Computed values

Cl2 K1 Tl1 (P-3m1); RPBE; V/N: 37.0 Å³ per atom